## Ga2Al3P3Sb2 (Imm2), (010) surface, 10.1 Å film
PBEsol results
calculated energy band gap: 0.19 eV

## Ti4GeC2P (P-6m2), neutral Ge interstitial, 32-atom cell
BEEF-vdW results
average DOS within approximately ±0.4 eV of the Fermi level: 0.441 states/eV per atom

## MgGaAlO4 (C2/m), neutral Al vacancy, 42-atom cell
TASK results
total magnetic moment per cell: 3 μ_B
largest local spin magnetic moment μ_spin: 0.653 μ_B

## monoclinic Cd₃HgSeTe₃ (No. 8)
PBEsol results
remark: without LO-TO splitting
ω_max(Γ): 178 cm⁻¹

## trigonal ZrTiVN₃ (No. 156)
r2SCAN results
enthalpy of formation: -1.65 eV atom⁻¹

## CoPtNiSi3 (R3m), (11-20) surface, 3.7 Å film
optB88-vdW results
remark: doubtful: it includes the strain energy of another functional's geometry
surface energy γ: 1.70 J m-2

## rock-salt InP (No. 225), point defect Cl_{P}, 1 out of 16
HSE06 results
average DOS within approximately ±0.4 eV of the Fermi level: 0.294 states/eV per atom

## Sc4N2Se3 (C2/m)
LDA results
calculated energy band gap: 1.19 eV

## Au3In4Sb2 (Immm), (010) surface, 9.4 Å film
PET-OMAD-S (machine-learned potential) results
surface energy γ: 0.52 J m-2

## hexagonal TaCrGe (No. 189)
PBEsol results
cell length a: 6.694 Å
cell length c: 3.301 Å
ρ: 11.88 g/cc
⟨d_NN⟩: 2.497 Å
smallest interatomic separation: 2.387 Å

## monoclinic La₂Ir₂RuNi (No. 12)
r2SCAN results
average distance from Ru to its 6 nearest neighbors: 2.697 Å
average distance from Ir to its 6 nearest neighbors: 2.700 Å

## tetragonal InSnBi (No. 107)
PET-OMat-S (machine-learned potential) results
lowest zone-center optical phonon frequency (negative if imaginary): 46.02 cm⁻¹

## tetragonal Ga₂Al₃N₅ (No. 119), point defect N_{Ga}⁰, simulation box of 50 atoms
HSE06 results
mean outward NN displacement Δr around the defect: -0.053 Å
largest displacement of a host atom: 0.367 Å

## tetragonal MgBeSe₂ (No. 122), point defect Sb_{Se}, 1 out of 16
TASK results
calculated widest DOS gap near the Fermi level E_F: 2.125 eV
calculated ε(lowest unoccupied) − ε(highest occupied): 0.698 eV

## trigonal HfPtS₂Se₂ (No. 164), point defect Br_{Se}, 1 out of 8
r²SCAN+rVV10 results
remark: doubtful
total magnetic moment per cell: 0.988 μ_B

## CsRbNa2Cd2O4 (C2)
LDA results
remark: doubtful: it includes the strain energy of another functional's geometry
RbNaCdO₂–CsNaCdO₂ mixing energy (C2/c endmembers as reference): 3.684 meV/atom